## Ti₇VSi₈ in Pmmm, No. 47, Mn_Ti center (site 5 of 5), on 1 of 14 sublattice sites
r2SCAN results
DOS within ~0.4 eV of E_F: 0.580 states/eV per atom
near-E_F spin polarization: 0.63 %
total spin moment per cell: 3.377 μB
largest atomic spin magnetic moment: 3.190 μB

## YZn₂Ge₂ in Cmcm, No. 63
HSE06 results
DOS within ~0.2 eV of E_F: 0.245 states/eV per atom

## Pd₂Sn₄Sb in R3̄m, No. 166
r2SCAN results
cell length a: 4.528 angstrom
lattice constant c: 28.55 angstrom
calculated density: 7.955 g cm⁻³
average nearest-neighbour interatomic distance: 2.814 angstrom
shortest interatomic contact: 2.755 angstrom

## TiGe(001) in Cmcm, No. 63, 5.5 Å slab
GAM results
remark: doubtful: it includes the strain energy of another functional's geometry
specific surface energy: 1.5 J/m2

## Y₃Pd₂Zn in P3̄m1, No. 164, neutral Va_Y center (next to 4 Pd and 4 Zn), calculated in a cell of 36 atoms
LDA results
DOS within ~0.4 eV of E_F: 0.732 states/eV per atom

## GeBi₄S₇ in Cm, No. 8, neutral Va_Bi center (site 4 of 4), 36 atoms per supercell, pure elements as reference
HSE06 results
remark: doubtful: it includes the strain energy of another functional's geometry
ΔE_f: 1.2 eV

## monoclinic ZrO2 in P21/c, Ni substituting for Zr, 1 in 8
optB88-vdW results
remark: doubtful: it includes the strain energy of another functional's geometry
ΔE_sub: 10.2 eV

## CoNi₅(112̄0) in P6̄m2, No. 187, 7.3 Å slab
PBEsol results
specific surface energy: 2.8 J/m2

## Ta₃WCu₄Al₄ in Cm, No. 8, Nb_Ta center (next to 7 Al, 5 Cu, 1 Ta and 3 W), on 1 of 9 sublattice sites
r2SCAN results
DOS within ~0.4 eV of E_F: 0.384 states/eV per atom

## Mg2Cd2ZnTe5 in I-4m2, neutral Te vacancy (next to 4 Cd), 50-atom cell, from the pure elements
mBEEF results
remark: doubtful: it includes the strain energy of another functional's geometry
ΔE_f: 2.8 eV

## Hf₆VC₇ in C2/m, No. 12, neutral Va_C center (site 4 of 4), calculated in a cell of 42 atoms
r2SCAN results
average outward displacement of the defect's nearest neighbors: 0.189 angstrom
greatest distance moved by any host atom: 0.288 angstrom

## Sn3GeO8 in Cm, neutral Ge interstitial, 36-atom cell
OFR2 results
remark: doubtful: the moment doesn't fit the electron count, so bands are partly filled on this k-mesh
theoretical largest gap near E_F: 1.629 eV
theoretical electronic gap between occupied and empty levels: 0.000 eV

## RhPt₂CuAl₈ in P422, No. 89
PBEsol results
cell length a: 6.003 angstrom
lattice constant c: 5.180 angstrom

## Y₄SeS₃ in Cmmm, No. 65
PBEsol results
DOS within ~0.4 eV of E_F: 0.422 states/eV per atom

## ferropseudobrookite (FeTi₂O₅), (001) slab, 20.0 Å slab
HISS results
electron affinity (EA): 2.8 eV

## WMoGe2 in P-6m2, (11-20) surface, 6.3 Å film
optB88-vdW results
DOS within ~0.2 eV of E_F: 0.668 states/eV per atom